Simulation summary

## amorphous multicomponent oxide with In, Ga and Zn cations in a mole ratio of 3:2:1, O atom (of a hydroxyl; neighbours Ga at 1.89 Å (which has 4 O), In at 2.22 Å (6 O); H at 0.970 Å; 0.97 Å from the defect) at an O vacancy holding two H (charge +2; as one H on metal and a hydroxyl; the missing O was bonded to 1 In, 1 Ga and 1 Zn; nearest metals Zn at 1.9 Å, Ga at 1.9 Å, In at 2.3 Å, Ga at 3.3 Å and In at 3.7 Å)
HSE06 on r2SCAN geometries results
remark: such values missed their lab check; a learned potential made the glass; the sign means little, as η is near 1
¹⁷O NMR quadrupolar coupling parameter C_Q: 6.84 MHz
EFG asymmetry parameter η: 0.79

## amorphous In-Zn-O with In:Zn = 1:1, O atom (bonded to 1 In and 3 Zn; 2.90 Å from the defect) at an O vacancy (charge +2; the missing O was bonded to 1 In and 2 Zn; nearest metals Zn at 2.0 Å, In at 2.1 Å, Zn at 2.4 Å, Zn at 3.4 Å and Zn at 3.4 Å)
LAK on r2SCAN geometries results
remark: such values missed their lab check; a learned potential made the glass; includes a lasting rearrangement of the glass
¹⁷O NMR quadrupolar coupling parameter C_Q: -1.84 MHz

## amorphous multicomponent oxide with In, Ga and Zn cations in a mole ratio of 1:4:1, O atom (bonded to 1 Ga and 2 Zn; 3.62 Å from the defect) at interstitial H (charge -1; as H on metal; nearest metals In at 1.8 Å, Ga at 2.2 Å, Ga at 2.5 Å, Ga at 2.7 Å and In at 2.8 Å)
r²SCAN results
remark: such values missed their lab check; a learned potential made the glass; usually not the lowest form at this charge; includes a lasting rearrangement of the glass
¹⁷O NMR quadrupolar coupling parameter C_Q: 3.80 MHz
EFG asymmetry parameter η: 0.45

## amorphous In-Ga oxide (In:Ga = 2:1), O atom (bonded to 2 In and 1 Ga; to 2 In and 2 Ga without the defect; 3.40 Å from the defect) at interstitial H (charge -1; as a hydroxyl; nearest metals In at 2.8 Å, In at 2.9 Å, Ga at 2.9 Å, In at 3.0 Å and In at 3.1 Å)
r²SCAN results
remark: such values missed their lab check; a learned potential made the glass; metals trap two of the electrons, and in HSE06 such forms are almost never as stable as charge +1; includes a lasting rearrangement of the glass; the sign means little, as η is near 1
¹⁷O NMR quadrupolar coupling parameter C_Q: -4.66 MHz
EFG asymmetry parameter η: 0.94

## amorphous In-Ga-Zn oxide (In:Ga:Zn = 3:1:1), O atom (bonded to 3 In and 1 Ga at 1.82 to 2.39 Å), defect-free, quenched sample 8
r2SCAN with semicore states results
remark: such values missed their lab check; a learned potential made the glass
¹⁷O NMR quadrupolar coupling parameter C_Q: -2.38 MHz

## amorphous In-Zn-O with In:Zn = 1:5, O atom (bonded to 1 In and 3 Zn at 1.95 to 2.13 Å), pristine, quenched model 5
r2SCAN with semicore states results
remark: such values missed their lab check; a learned potential made the glass
¹⁷O NMR quadrupolar coupling parameter C_Q: -2.46 MHz

## amorphous In-Ga-O with In:Ga = 1:2, O atom (bonded to 2 In and 2 Ga; 3.25 Å from the defect) at an O vacancy (charge 0; the missing O was bonded to 1 In and 2 Ga; nearest metals In at 1.7 Å, Ga at 1.8 Å, Ga at 2.8 Å, Ga at 3.1 Å and In at 3.3 Å)
LAK on r2SCAN geometries results
remark: such values missed their lab check; a learned potential made the glass; includes a lasting rearrangement of the glass
¹⁷O NMR quadrupolar coupling parameter C_Q: -2.75 MHz

## amorphous multicomponent oxide with In, Ga and Zn cations in a mole ratio of 10:1:1, O atom (bonded to 4 In; 3.84 Å from the defect) at an O vacancy (charge +2; the missing O was bonded to 4 In; nearest metals In at 2.0 Å, In at 2.2 Å, In at 2.3 Å, In at 2.3 Å and Ga at 3.4 Å)
HSE06 on r2SCAN geometries results
remark: such values missed their lab check; a learned potential made the glass
¹⁷O NMR quadrupolar coupling parameter C_Q: 3.31 MHz

## amorphous multicomponent oxide with In, Ga and Zn cations in a mole ratio of 1:3:2, O atom (neighbours Ga at 1.86 Å (which has 4 O), Ga at 1.92 Å (4 O), In at 2.12 Å (5 O); 2.67 Å from the defect) at an O vacancy holding one H (charge +1; as H on metal; the missing O was bonded to 2 In, 1 Ga and 1 Zn; nearest metals In at 2.0 Å, Zn at 2.1 Å, In at 2.4 Å, Ga at 3.0 Å and Ga at 3.3 Å)
HSE06 on r2SCAN geometries results
remark: such values missed their lab check; a learned potential made the glass
¹⁷O NMR quadrupolar coupling parameter C_Q: 4.49 MHz
EFG asymmetry parameter η: 0.27

## amorphous multicomponent oxide with In, Ga and Zn cations in a mole ratio of 5:1:3, O atom (bonded to 3 In and 1 Zn; 3.09 Å from the defect) at an O vacancy (charge 0; the missing O was bonded to 3 In and 1 Zn; nearest metals Zn at 1.7 Å, In at 2.0 Å, In at 2.2 Å, In at 2.8 Å and Zn at 3.0 Å)
r²SCAN results
remark: such values missed their lab check; a learned potential made the glass; it may ionize in a larger cell
¹⁷O NMR quadrupolar coupling parameter C_Q: 2.27 MHz
EFG asymmetry parameter η: 0.41

## amorphous Ga-Zn oxide (Ga:Zn = 5:1), O atom (bonded to 3 Ga at 1.87 to 1.95 Å) (the lower in coupling of 2 such), defect-free, quenched sample 4
LAK on r2SCAN geometries results
remark: such values missed their lab check; a learned potential made the glass
¹⁷O NMR quadrupolar coupling parameter C_Q: 2.64 MHz

## amorphous In-Ga-O with In:Ga = 1:5, O atom (bonded to 3 Ga; 3.65 Å from the defect) at an O vacancy (charge +2; the missing O was bonded to 1 In and 2 Ga; nearest metals Ga at 1.7 Å, Ga at 2.3 Å, In at 2.5 Å, Ga at 3.0 Å and Ga at 3.2 Å)
LAK on r2SCAN geometries results
remark: such values missed their lab check; a learned potential made the glass
¹⁷O NMR quadrupolar coupling parameter C_Q: 5.65 MHz

## amorphous multicomponent oxide with In, Ga and Zn cations in a mole ratio of 1:1:2, O atom (neighbours Ga at 1.87 Å (which has 4 O), Zn at 2.00 Å (4 O), In at 2.04 Å (4 O); 2.48 Å from the defect) at an O vacancy (charge +2; the missing O was bonded to 1 In, 1 Ga and 1 Zn; nearest metals In at 2.2 Å, Ga at 2.3 Å, Zn at 2.4 Å, Zn at 3.2 Å and Zn at 3.3 Å)
LAK on r2SCAN geometries results
remark: such values missed their lab check; a learned potential made the glass
¹⁷O NMR quadrupolar coupling parameter C_Q: 5.43 MHz
EFG asymmetry parameter η: 0.73

## amorphous In-Zn-O with In:Zn = 1:3, O atom (bonded to 2 In and 2 Zn at 1.98 to 2.22 Å), pristine, quenched model 5
LAK on r2SCAN geometries results
remark: such values missed their lab check; a learned potential made the glass
¹⁷O NMR quadrupolar coupling parameter C_Q: -1.64 MHz

## amorphous multicomponent oxide with In, Ga and Zn cations in a mole ratio of 1:2:1, O atom (bonded to 2 Ga; 1.75 Å from the defect) at interstitial H (charge -1; as a hydroxyl; nearest metals Zn at 2.3 Å, Ga at 2.6 Å, In at 2.7 Å, In at 2.7 Å and In at 2.8 Å)
LAK on r2SCAN geometries results
remark: such values missed their lab check; a learned potential made the glass; metals trap two of the electrons, and in HSE06 such forms are almost never as stable as charge +1; includes a lasting rearrangement of the glass
¹⁷O NMR quadrupolar coupling parameter C_Q: 5.34 MHz

## amorphous multicomponent oxide with In, Ga and Zn cations in a mole ratio of 1:3:6, O atom (neighbours Zn at 1.93 Å (which has 4 O), Zn at 1.95 Å (4 O), Zn at 1.98 Å (3 O), Zn at 2.17 Å (5 O); 3.12 Å from the defect) at interstitial H (charge -1; as H on metal; nearest metals Zn at 1.6 Å, In at 2.2 Å, Zn at 2.6 Å, Ga at 2.7 Å and Ga at 3.1 Å)
r²SCAN results
remark: such values missed their lab check; a learned potential made the glass; usually not the lowest form at this charge; includes a lasting rearrangement of the glass
¹⁷O NMR quadrupolar coupling parameter C_Q: 2.13 MHz
EFG asymmetry parameter η: 0.64

## amorphous-phase Ga$_2$O$_3$, O atom (bonded to 3 Ga at 1.85 to 1.95 Å) (the highest in coupling of 4 such), pristine, quenched model 7
r2SCAN with semicore states results
remark: such values missed their lab check; a learned potential made the glass
¹⁷O NMR quadrupolar coupling parameter C_Q: 5.88 MHz

## amorphous In-Ga-O with In:Ga = 1:1, O atom (of a hydroxyl; neighbours Ga at 1.88 Å (which has 4 O), In at 2.12 Å (6 O); H at 0.994 Å; 0.99 Å from the defect) at interstitial H (charge +1; as a hydroxyl; nearest metals Ga at 2.5 Å, In at 2.7 Å, In at 2.7 Å, Ga at 2.8 Å and In at 3.1 Å)
LAK on r2SCAN geometries results
remark: such values missed their lab check; a learned potential made the glass
¹⁷O NMR quadrupolar coupling parameter C_Q: 5.81 MHz
EFG asymmetry parameter η: 0.87

## amorphous multicomponent oxide with In, Ga and Zn cations in a mole ratio of 4:1:1, O atom (bonded to 3 In and 1 Zn at 1.99 to 2.34 Å), pristine, quenched model 6
LAK on r2SCAN geometries results
remark: such values missed their lab check; a learned potential made the glass
¹⁷O NMR quadrupolar coupling parameter C_Q: 2.33 MHz

## amorphous multicomponent oxide with In, Ga and Zn cations in a mole ratio of 1:1:4, O atom (bonded to 4 Zn; 3.52 Å from the defect) at an O vacancy with one H 2.9 Å away (charge -1; as H on metal; the missing O was bonded to 4 Zn; the metals nearest to the vacant site are Zn at 1.1 Å, Zn at 1.6 Å, Zn at 2.2 Å, Zn at 3.2 Å and Zn at 3.3 Å)
LAK on r2SCAN geometries results
remark: such values missed their lab check; a learned potential made the glass; metals trap two of the electrons, and in HSE06 such forms are almost never as stable as charge +1; includes a lasting rearrangement of the glass
¹⁷O NMR quadrupolar coupling parameter C_Q: 3.66 MHz

## amorphous Ga-Zn oxide (Ga:Zn = 1:2), O atom (bonded to 2 Ga and 1 Zn; 2.85 Å from the defect) at interstitial H (charge -1; as H on metal; nearest metals Zn at 1.7 Å, Ga at 1.8 Å, Ga at 2.7 Å, Zn at 2.8 Å and Zn at 3.0 Å)
LAK on r2SCAN geometries results
remark: such values missed their lab check; a learned potential made the glass; usually not the lowest form at this charge; includes a lasting rearrangement of the glass
¹⁷O NMR quadrupolar coupling parameter C_Q: 5.58 MHz

## amorphous In-Zn-O with In:Zn = 5:1, O atom (bonded to 4 In at 2.16 to 2.45 Å), pristine, quenched model 3
LAK on r2SCAN geometries results
remark: such values missed their lab check; a learned potential made the glass
¹⁷O NMR quadrupolar coupling parameter C_Q: 3.01 MHz

## reduced-density amorphous InGaZnO$_4$ (ρ = 4.75 g cm⁻³), O atom (bonded to 1 In and 2 Ga; to 1 In, 2 Ga and 1 Zn without the defect; 3.12 Å from the defect) at an O vacancy (charge +2; the missing O was bonded to 1 In, 1 Ga and 2 Zn; nearest metals Zn at 1.9 Å, Ga at 2.2 Å, In at 2.6 Å, Zn at 2.7 Å and Zn at 3.0 Å)
HSE06 on r2SCAN geometries results
remark: such values missed their lab check; a learned potential made the glass; includes a lasting rearrangement of the glass; the sign means little, as η is near 1
¹⁷O NMR quadrupolar coupling parameter C_Q: -3.93 MHz

## amorphous multicomponent oxide with In, Ga and Zn cations in a mole ratio of 2:1:1, O atom (bonded to 2 Ga and 1 Zn; to 2 Ga and 2 Zn without the defect; 2.37 Å from the defect) at an O vacancy holding one H (charge +1; as H on metal; the missing O was bonded to 1 In, 2 Ga and 1 Zn; nearest metals Ga at 1.8 Å, Zn at 1.8 Å, In at 2.2 Å, Ga at 2.9 Å and In at 3.7 Å)
r²SCAN results
remark: such values missed their lab check; a learned potential made the glass
¹⁷O NMR quadrupolar coupling parameter C_Q: 5.05 MHz
EFG asymmetry parameter η: 0.63